When Ir on Nb's site in Nb (Im-3m) is calculated with RPBE (remark: the same calculation in PBEsol missed its lab check), the relaxation volume is -5.7 Å^3, the formation energy sensitivity to equibiaxial tensile strain in the (110) plane, ∂E_form/∂ε is 30 meV/% and the strain coefficient of the formation energy for uniaxial stress along [100], tension positive is 17 meV/%.
When Ti diffusion along the Σ3 (110) twist grain boundary in bcc Mo is calculated with r²SCAN (remark: this method missed its lab check), the Arrhenius activation energy for diffusion along [11̄2], including any point-defect formation term is 4.01 eV, the Arrhenius activation energy for diffusion along [11̄1̄], including any point-defect formation term is 3.72 eV, the activation energy in the easiest direction minus the bulk value is -0.83 eV and the ΔQ + E_seg for the direction of lowest activation energy, with ΔQ = Qgb − Q_bulk is -0.68 eV.
When intact adsorbed CoCp2 on bare Rh(111) surface (adsorbed at a surface density of 1.01 × 10¹⁴ per cm²) is calculated with r2SCAN on r2SCAN+rVV10 geometries (remark: partly dissociated, with a bond stretched by over 18%; includes a rearrangement of the slab), the work function of the adsorbate-covered surface is 3.66 eV.
When the reaction WCl₅(g) + 5/3 NH₃(g) → W(s) + 5/6 N₂(g) + 5 HCl(g) is calculated with r2SCAN+rVV10//rev-vdW-DF2 (remark: this method missed its lab check, putting depositions too far uphill), the electronic reaction energy ΔEr is 2.41 eV, the ΔrG at 200 °C, pi = 1 bar for every gas is -0.01 eV, the ΔrG at 300 °C, pi = 1 bar for every gas is -0.40 eV and the ΔrG at 400 °C, pi = 1 bar for every gas is -0.81 eV.
We ran HSE06 on r2SCAN geometries on InAlP₂ (P-4m2) doped with silicon to 6.8×10²⁰ cm⁻³ (6.25% of the indium sites) (ordered alloy, periodically repeated neutral dopants, lattice constants fixed at the undoped r2SCAN values, no SOC) (remark: this method missed its lab check) and found that its m*_opt ∥ c (undoped host, rigid bands, same n) is 0.353 mₑ and its optical effective mass for E ⊥ c (pure host, rigid bands, equal electron count) is 0.482 mₑ.
We ran PBEsol on r2SCAN+rVV10 geometries on a free-standing (100) slab of polar orthorhombic (Pca21) ZrO₂ with 6 cation layers (Ps ∥ c, clean 1×2 surface supercell, 1 Y_Zr and 1 H_i per 51 Å² cell, placed in cation layer 2) (remark: not checked against measurements; the doped film is only metastable; includes a move of the H to the surface) and found that its doping energy with bixbyite Y₂O₃ and H₂O as reservoirs and monoclinic ZrO₂ as product phase is -0.787 eV per Y and its ΔE_vac(doped) − ΔE_vac(undoped) with ΔE_vac taken as dopant-side face minus far face is -1.33 eV.
When an O atom (bonded to 2 In and 1 Zn; 3.59 Å from the defect) at an O vacancy holding one H (charge -1; as H on metal; the missing O was bonded to 3 In and 1 Zn; nearest metals In at 1.6 Å, In at 2.0 Å, Zn at 2.3 Å, In at 2.7 Å and In at 3.6 Å) in amorphous In-Zn oxide (In:Zn = 1:3) is calculated with r²SCAN (remark: such values missed their lab check; a learned potential made the glass; it may ionize in a larger cell; metals trap two of the electrons, and in HSE06 such forms are almost never as stable as charge +1), the nuclear quadrupole coupling constant C_Q of ¹⁷O is 4.87 MHz and the η (EFG) is 0.19.
We ran binary-encounter-Bethe (BEB) theory on G0W0 levels//ωB97X-D3(BJ) on gaseous BMe3 (name: trimethylborane) (remark: not checked against measurements) and found that its k_ion (Maxwellian electrons, kBT = 2 eV) is 1.7e-16 m³/s, its k_ion (Maxwellian electrons, kBT = 3 eV) is 1.8e-15 m³/s, its k_ion (Maxwellian electrons, kBT = 5 eV) is 1.4e-14 m³/s and its k_ion (Maxwellian electrons, kBT = 10 eV) is 7.8e-14 m³/s.
We ran r²SCAN on near-interfacial V_O defect with one S atom added, a-Al₂O₃ on a-InGaZnO₄ (distance from interface 1 into the amorphous Al₂O₃: 5.1 Å) (remark: one site in one model; a metastable level in HSE06; the glass itself may hold the carrier; the same calculation in HSE06 missed its lab check) and found that its (+1/0) charge transition level above the a-InGaZnO₄ VBM is 0.49 eV.
We ran HSE06 on r2SCAN geometries on an O atom (of a hydroxyl; neighbours In at 2.19 Å (which has 6 O), In at 2.20 Å (6 O), In at 2.32 Å (5 O); H at 1.005 Å; 1.01 Å from the defect) at interstitial H (charge +1; as a hydroxyl; nearest metals Ga at 2.6 Å, Zn at 2.6 Å, In at 2.7 Å, In at 2.7 Å and In at 2.7 Å) in amorphous indium gallium zinc oxide with an atomic ratio of In:Ga:Zn = 2:3:1 (remark: such values missed their lab check; a learned potential made the glass; the structure isn't a minimum in HSE06; includes a lasting rearrangement of the glass) and found that its nuclear quadrupole coupling constant C_Q of ¹⁷O is -4.44 MHz and its η (EFG) is 0.76.
When an In atom (bonded to 5 O at 2.05 to 2.24 Å) in a-InGaO (In:Ga = 3:1) (pristine structure from quench run 7) is calculated with HSE06 on r2SCAN geometries (remark: such values missed their lab check, which had only other elements; a learned potential made the glass), the ¹¹⁵In quadrupole coupling C_Q (eQV_zz/h) is -280 MHz.
When a Zn atom (bonded to 4 O; 3.49 Å from the defect) at an O vacancy (charge 0; the missing O was bonded to 1 Ga and 3 Zn; nearest metals Zn at 1.6 Å, Zn at 1.7 Å, Ga at 1.8 Å, Zn at 2.3 Å and Zn at 3.5 Å) in a-GaZnO (Ga:Zn = 1:2) is calculated with r²SCAN (remark: such values missed their lab check; a learned potential made the glass), the nuclear quadrupole coupling constant C_Q of ⁶⁷Zn is -21.8 MHz and the η (EFG) is 0.73.
We ran HSE06 on an O vacancy near the interface of HfO2/SiO2 on Si(001) (model 2) (4.6 Å into the amorphous HfO2 from interface 3, the second interface of SiO2 with HfO2, at a site bonded to 3 Hf) (remark: one site in one model; shallow levels aren't counted; a lower structure may be missing) and found that its stable charge q for EV ≤ EF ≤ EC of Si is 2 e.
When the band of the O-H stretch of OH bonded to Zr (the 3rd highest in wavenumber of 3 such; one mode per cell) at the reacting site before the step Zr-O-H* + HfCl4 → Zr-O-HfCl3* + HCl (earlier: ZrCl4 binds at O-H and loses Cl as HCl, then H2O replaces the grafted group's Cl with OH, releasing HCl (three times)) on (101)-oriented alpha-cristobalite SiO₂ with 4.9 Q3 Si-OH surface sites per nm² (cell area 1.6 nm²) is calculated with PBEsol (remark: such values missed their lab check in r2SCAN+rVV10), the ν̃_harm is 3705 cm^-1.
When the ruthenium impurity atom on the (111) facet of Ir (Fm3̄m, No. 225) (referenced to ruthenium replacing a surface-layer iridium atom in the middle of the terrace, one solute per 8.1 Å of step, on unreconstructed vicinal (332) with terraces of width 12.5 Å and close-packed B steps exposing triangular microfacets) is calculated with r2SCAN+rVV10 on rescaled PBEsol geometries (remark: not checked against measurements; relaxed with another moment than this method's; a lower electronic state may be missing), the substitutional site energy at a step-edge Ir position is -0.08 eV, the site energy of the solute embedded in the lower terrace in place of a top-layer iridium atom at the step foot is -0.11 eV, the site energy of the solute adsorbed at the step, with a bulk reservoir for the extra iridium atom is 0.54 eV and the relative energy of the adatom-on-terrace configuration (additional Ir atom taken at the bulk energy per atom) is 1.58 eV.
We ran RPBE on r2SCAN geometries on substitutional P on the Ru site in amorphous Ru₇₂B₂₈ (arithmetic mean over sites) (remark: the same calculation in r2SCAN missed its lab check; a learned potential made the glass; some hops differ from the host atom's; some hops end in hardly any well; only 2 sites gave a value; sites were chosen for an easy hop of the host's atom) and found that its activation energy of the vacancy hop relative to that of Ru itself (difference in barriers minus vacancy binding) is 0.17 eV.